[RPBE] NiAuIn2 (space group P-3m1), (11-20) surface, no spin: E_surf = 0.64 J/m^2
[r2SCAN+rVV10] (112)-oriented tetragonal HfAl2Ge surface (space group I4/mmm): E_surf = 1.30 J/m^2